Simulation summary

Within r2SCAN meta-GGA, Ti2FeCoPt2Al2 [P-4m2] is found to have a bulk modulus B_0 of 183 GPa.
Within r2SCAN meta-GGA, the Ba-Cu-Zn compound Ba2CuZn [Amm2] is found to have a L* of 82, an a* coordinate in CIELAB color space of 1, a color parameter b* of 12 and a C* (CIELAB color) of 12.
Within r2SCAN meta-GGA, Rh4SbAs3 [Pm] is found to have a reflectivity at 450 nm of 48 %, a reflectivity at 550 nm of 51 %, a reflectivity at 633 nm of 51 % and a reflectivity at 650 nm of 51 %.
Within r2SCAN meta-GGA, β-NbPt3 is found to have a DOS(E_F) (with SOC) of 0.39 per eV per atom and an atomisation energy per atom including spin-orbit effects of 6.15 eV per atom.
Within r2SCAN+rVV10, K2HgBrCl3 [R-3m] is found to have a ΔE_f of -1.55 eV per atom.
Y8PtTe4S3 [R-3m] was studied in r2SCAN+rVV10, where its plasma frequency equals 2.16 eV, its √⟨v_F²⟩ equals 3.43 ×10⁵ m/s, its ρ_0λ product equals 39.3 ×10⁻¹⁶ Ω m², its ħω_p,min equals 2.15 eV, its ω_p,max equals 2.18 eV and its ρλ product along the best axis equals 39.0 ×10⁻¹⁶ Ω m².
LaCrAsO [P4/nmm] was studied in r2SCAN meta-GGA, where its ΔE_f equals -2.03 eV per atom.
Y4BiSb3 (yttrium bismuth antimonide) [Pm-3m] was studied in HSE06 hybrid DFT, where its calculated E_g (with SOC) equals 0.00 eV.
V5MoGe2 (vanadium molybdenum germanide) [P-4m2] was studied in r2SCAN meta-GGA, where its real permittivity ε′ at 633 nm equals 4.1 and its optical dielectric constant (imaginary part, 633 nm) equals 33.
Within r2SCAN meta-GGA, the Ag-In-Bi compound Ag4InBi [F-43m] is found to have a Bi 6s orbital occupancy per atom of 1.9, a band center ε_6s − E_F of occupied Bi states of -10.79 eV, a Bi 6p orbital occupancy per atom of 3.3 and a band center ε_6p − E_F of occupied Bi states of -3.12 eV.
Ta2O5 [Pbam] was studied in r2SCAN meta-GGA, where its CBM effective mass equals 0.76 m₀.
Sr10MgRu4O20 (strontium magnesium ruthenium oxide) [I4/m] was studied in r2SCAN meta-GGA, where its net magnetic moment μ equals 0.00 μB per atom.